Computed values

the intermediate in the aqueous cleavage of the Si-O bond of Si(OSiH3)(CH3)2-OSiH3 (a cluster model of a low-k organosilicate) by water (helped by NH3) (3 further explicit waters, etchant at 1 mol/L, associative path; at this point: adduct) was studied in B3LYP-D4/C-PCM, where its r(Si–O_leaving) equals 1.894 Å.
W replacing Ti at the (131) twin boundary of C54-type TiSi2 (solute density 1.37 per nm², axis labels chosen so that a < b < c) was studied in RPBE (remark: not checked against measurements; the solute's site lies off the boundary plane), where its minimum E_seg with respect to an equivalent bulk TiSi2 site (negative if bound) equals 0.08 eV.
Within DD-PBE0 on HSE06 geometries, the complex formed by C replacing O and F replacing O in hafnium dioxide (space group Pca2_1) (charge +2, spin 1/2, on the O site with 3 Hf at a mean 2.10 Å and the O site with 3 Hf at a mean 2.10 Å, about C1 symmetry, nucleus: O with 1 C at 1.43 Å and 2 Hf at 2.06 to 2.19 Å, 1.43 Å from the atom with the most spin) (remark: the electron may be partly the host's own) is found to have a ¹⁷O isotropic hyperfine coupling constant of -15.8 MHz, an electron–nuclear dipolar coupling constant T for ¹⁷O (A∥ = A_iso + 2T) of -23.2 MHz, a nuclear quadrupole coupling constant of ¹⁷O of -6.84 MHz and a net unpaired spin inside the atomic Voronoi polyhedron of 0.133 electrons.
Within ωB97M-V/SMD//B3LYP-D4, the aqueous oxidation of the Ge-Ge bond of Ge(GeH3)3-GeH3 (a cluster model of germanium) by peracetic acid with HF (3 further explicit waters, etchant at 1 mol/L, its parts already together, one-step oxidation) (remark: this method missed its lab check) is found to have an electronic energy ΔE of the prereaction complex referenced to the free reactants of -38.4 kJ mol⁻¹ and an electronic energy of the post-reaction complex with respect to the separated reactants of -385.1 kJ mol⁻¹.
Within r2SCAN, vacancy-assisted Cr migration in molybdenum monocarbide (space group P-6m2) (substitutional on the Mo site, paired with V_Mo) (remark: not checked against measurements; activation energies built on it missed their lab check) is found to have a migration energy in the (001) plane of 2.94 eV, an upper limit on the migration energy for diffusion in all three dimensions of 3.35 eV and a maximum saddle-point energy of the dopant-moving jumps, with the lowest dopant–vacancy pair as zero of 2.39 eV.
The etch step (*Ge)(*GeH)2GeH + H(g) → Ge-H-Ge, with the radical bridging the two atoms whose bond has parted (H• breaking the Ge-Ge chain bond) on slab of Ge(110) whose top-layer atoms are each capped with one H (simulation box with 1.36 nm² in-plane area) was studied in rev-vdW-DF2//r²SCAN+rVV10 (remark: not checked against measurements; the product isn't quite the equation's), where its ΔEr for the best of the sites examined (separated reactants to product) equals -0.74 eV.
CH3 on acac-precovered Ir(211) (1.6 acac/nm²) (1.82 nm² cell, acac: acetylacetonate) was studied in rev-vdW-DF2 (remark: this method missed its lab check on clean surfaces; the layer has a lower arrangement that the search missed; the search may have missed a lower arrangement of the layer), where its adsorption energy ΔE_ads (exothermic negative) equals -2.57 eV.
Within RPBE-D3//r²SCAN+rVV10, WCl5 adsorbed on bare rutile TiO2(110) (coverage 0.87 per nm², intact) (remark: not checked against measurements; the gap nearly closes, so it's sensitive to the cell and method; depends on the slab's thickness; at best metastable, as a reacted form is lower in r2SCAN+rVV10) is found to have an adsorbate binding energy Eb (more negative = stronger binding) of -1.32 eV.
interstitial fluorine in the asymmetric Σ75 52.2° grain boundary (3 -4 0)/(2 -11 10) of body-centred cubic molybdenum (site ranked 117 of 129 by stability with a machine-learned interatomic potential (1 = most stable), 0.67 solute atoms/nm²) was studied in r2SCAN (remark: not checked against measurements), where its energy of segregation from the most favorable bulk Mo site (negative for exothermic segregation) equals -0.27 eV.
Within r2SCAN, polar orthorhombic (Pca21) ZrO2 with La on 6.25% of the cation sites and compensating vacancies on 1.56% of the O sites ((001) thin film, in-plane biaxial strain -2%, one Zr30La2O63 quasirandom supercell, homogeneous ferroelectric switching along the Pbcm path in which O²⁻ penetrates the cation planes) (remark: not checked against measurements) is found to have a polarisation switching barrier of 122.9 meV per formula unit, a reaction energy of polarization switching, E_final − E_initial, without dopant rearrangement of 4.9 meV per formula unit and a Ps = ΔP/2 along the c axis of 64.7 μC cm⁻².
Within r²SCAN on r²SCAN+rVV10 geometries, an O atom (bonded to C and Ti) of intact adsorbed Ti(OMe)4 on bare (010) surface of NiSi (space group Pnma, b < a and b < c) (surface concentration Γ = 0.89 nm⁻²) (remark: the thin slab distorts; the surface is metastable, as it has a lower form; partly dissociated, with a bond stretched by over 18%) is found to have a net Bader charge of the oxygen atom in the ground state of -1.13 e, a net Bader charge of the core-ionized oxygen atom, core-hole charge included of -0.70 e and a Bader electron gain ΔN of the adsorbate in response to core ionization (overestimates the transferred charge) of 0.70.
Within TASK, interstitial O near the interface of amorphous Hf0.5Zr0.5O2 on amorphous SiO2 (5.8 Å into the amorphous Hf0.5Zr0.5O2 from interface 2, bonded to 2 O at charge +2, bonded to 1 Hf + 2 Zr at charge -2) (remark: one site in one model; the glass itself may hold the carrier; its depth differs with its charge; the same calculation in HSE06 missed its lab check) is found to have an ε(+2/0) − E_VBM, a-Hf0.5Zr0.5O2 of 0.56 eV.
Within r²SCAN+rVV10//rev-vdW-DF2, Ni(CH2CHCH2)2 adsorbed on Ni-terminated δ-Ni2Si(100) (axes b < a < c) precovered with 22.9 Ni per nm² (slab area 1.05 × 10⁻¹⁴ cm² per cell) (remark: the same calculation in rev-vdW-DF2 missed its lab check on clean surfaces; may include the slab's own magnetism; close to its periodic image, so may depend on the cell's size; an adsorbed state may be short-lived) is found to have an adsorption energy ΔE_ads (exothermic negative) of -3.77 eV and an E_ads − E_ads(clean surface), positive if weaker of -0.40 eV.
the reaction Al(N(CH3)2)(hfac)* → Al(hfac)* + N(CH3)2* on Al/Cu-terminated η2-CuAl(001) (axes b < c < a) (hfac: hexafluoroacetylacetonate) was studied in harmonic transition-state theory on RPBE//rev-vdW-DF2 (remark: the saddle has no imaginary mode on a rigid slab), where its log10 k_fwd (s⁻¹) at 200 °C equals 2.4, its log10 k_fwd (s⁻¹) at 300 °C equals 4.3, its log10 k_fwd (s⁻¹) at 400 °C equals 5.7 and its log₁₀(k_−1/s⁻¹), reverse step, per site with θ = 1 for each reacting adsorbate, T = 300 °C equals 8.3.
An O atom (neighbours Ga at 1.90 Å (which has 4 O), Ga at 1.95 Å (5 O), Ga at 2.01 Å (5 O), Zn at 2.03 Å (5 O)) in amorphous Ga-Zn mixed oxide with a molar Ga-to-Zn ratio of 5:1 (pristine, quenched model 1, 1 eV broadening, energies calibrated against the measured ZnO peak) was studied in LAK with a full core hole on r²SCAN geometries (remark: such values missed their lab check; a learned potential made the glass), where its O K-edge absorption onset at a cross section of 0.25 Mb equals 533.37 eV, its centre of gravity of the oxygen K-edge X-ray absorption spectrum over 528–548 eV equals 539.02 eV, its energy of the 1st of 3 peaks in the oxygen K-edge X-ray absorption spectrum equals 535.1 eV, its position of the 2nd of 3 oxygen K-edge absorption peaks equals 537.4 eV and its energy of the 3rd of 3 peaks in the O K-edge XAS spectrum equals 540.7 eV.
An In atom (bonded to 6 O; 3.92 Å from the defect) at interstitial H (charge -1; as H on metal; nearest metals Ga at 1.5 Å, Ga at 1.7 Å, Ga at 2.9 Å, In at 3.0 Å and In at 3.3 Å) in amorphous In-Ga oxide (In:Ga = 1:1) was studied in HSE06 on r²SCAN geometries (remark: such values missed their lab check, which had only other elements; a learned potential made the glass; usually not the lowest form at this charge), where its quadrupole coupling constant C_Q of ¹¹⁵In equals 163 MHz.